- Nb4AgC2 (Cmcm): DFT (r2SCAN) heat of formation -0.33 eV/atom
- PbTeSe3 (P21/c): r2SCANh heat of formation -0.24 eV/atom
- GaSi3C3N (Pm): DFT (r2SCAN) heat of formation -0.40 eV/atom
- Pr2CrN3 (Immm): r2SCAN+rVV10 heat of formation -1.29 eV/atom
- gamma-Cu5Zn8: r2SCAN+rVV10 heat of formation -0.13 eV/atom; vs expt.: formation enthalpy -158 kJ/mol (298 K)
- CuAsO4 (C2/c): DFT (r2SCAN) heat of formation -0.96 eV/atom
- TlThF5 (P21/c): DFT (r2SCAN) heat of formation -3.77 eV/atom
- LuYO3 (P63/mmc): DFT (r2SCAN) heat of formation -3.79 eV/atom